Q: What does r2SCAN give for Co2Pt (Pnma)?
A: The elastic shear modulus is 96 GPa and the E is 251 GPa.

Task: estimate the r²SCAN+rVV10 result for Si2Se (Cmcm, no. 63) (remark: without scattering by electrons).
Answer: r2SCAN phonon thermal conductivity in the a direction at 300 K from Boltzmann transport theory 26.93 W m-1 K-1, BTE-calculated b-direction phonon thermal conductivity κ_ph at 300 K in r2SCAN 2.04 W m-1 K-1, lattice thermal conductivity along [001] at 300 K obtained by solving the BTE with r2SCAN force constants 31.11 W m-1 K-1, average lattice thermal conductivity κ_L at 300 K without isotope scattering (Boltzmann transport equation, r2SCAN) 21.69 W m-1 K-1 and lattice thermal conductivity along the most conductive direction at 300 K (dispersion-corrected r2SCAN) 31.1 W m-1 K-1

Q: What does an optimally tuned hybrid with spin-orbit coupling give for RbSbF6 (R-3, no. 148)?
A: The calculated band gap is 11.06 eV.

Q: What does r²SCAN+rVV10 give for Sr2GeO4 (P2_1/c, no. 14)?
A: The compression modulus is 91 GPa.

Q: What does Ziman's formula (on r²SCAN's electron-phonon coupling, with PBEsol's spin-orbit correction) give for the scandium tin oxide Sc3SnO (P4/mbm, no. 127)?
A: The r2SCAN phonon-limited temperature coefficient of resistivity α at 300 K with any correction for spin-orbit coupling is 0.383 % per K.

Q: What does r2SCAN give for the (11-3) face of calcium palladium silicide CaPd3Si2 (C2/m, no. 12)?
A: The γ_surf is 1.18 J/m².

Task: estimate the PBEsol result for GdPd5Al2 intermetallic (I4/mmm, no. 139).
Answer: maximum current spin polarization in any direction (electron–phonon scattering only) 0.00 %, magnitude of the average transport spin polarization (electron–phonon scattering only) 0.00 % and phonon-limited electrical resistivity at 300 K in the lowest-resistivity direction 8.87 μΩ cm

Q: What does r2SCAN give for the lithium tin vanadium oxide Li4Sn3V5O16 (P1, no. 1)?
A: The V/N is 10.7 Å^3/atom.

Q: What does r²SCAN+rVV10 give for Na3BiO(OH)4·2H2O (P-1)?
A: The elastic shear modulus is 16 GPa and the E is 41 GPa.

Q: What does r2SCAN give for Ti3Pd2 intermetallic (P4/mmm, no. 123)?
A: The current spin polarization P (majority minus minority) is 10 %, the lowest Drude plasma frequency in any crystal direction is 2.74 eV, the intraband plasma frequency maximised over crystal directions is 3.72 eV, the electron mean free path–resistivity product λρ_0 is 13.7 10⁻¹⁶ Ω m², the resistivity × electron MFP, best axis is 11.6 10⁻¹⁶ Ω m² and the product of bulk resistivity and mean free path along the least favourable axis is 21.4 10⁻¹⁶ Ω m².

Q: What does r²SCAN+rVV10 give for Pr4AsSe3 (I4/mmm, no. 139)?
A: The elastic shear modulus is 40 GPa and the E is 102 GPa.

Task: estimate the Boltzmann equation in r²SCAN result for chalcopyrite SnMgAs2.
Answer: wave-like tunneling fraction of the lattice thermal conductivity at 300 K from the Boltzmann transport equation with r2SCAN 1.00 %, ratio of maximum to minimum directional lattice thermal conductivity at 300 K from the Boltzmann transport equation with the r2SCAN functional 1.06, 300 K lattice thermal conductivity (LTC) in the lowest-κ direction from r2SCAN Boltzmann transport calculations 13.71 W m-1 K-1, average phonon broadening relative to mode frequency at 300 K from the BTE with the r2SCAN functional 0.70 % and orientationally averaged κ_lat at 300 K from r2SCAN 14.0 W m-1 K-1

Q: What does r2SCAN give for the yttrium zirconium nitride YZr4N4 (I4/m, no. 87)?
A: The enthalpy of formation is -1.74 eV/atom.

Task: estimate the r²SCAN, with HSE06's ε∞ result for MnAg2SiS4 (I-4, no. 82).
Answer: highest piezoelectric coupling k² for thickness-longitudinal vibration 1.7 %, piezoelectric voltage coefficient g_33 along the direction of its maximum 120.0 mV m/N, maximum piezoelectric energy-harvesting FOM (e31,f)²/(ε_0ε_r) 2.7 GPa and largest squared coupling factor of the thickness-shear mode 9.6 %

Task: estimate the r²SCAN+rVV10 result for the (0001) surface of Bi3Se4 (R-3m).
Answer: vacuum work function 4.68 eV

Task: estimate the perturbation theory (r²SCAN) result for CuBe2AlTe4 (I-42m).
Answer: electronic relative permittivity ε_el provided to AMSET 7.7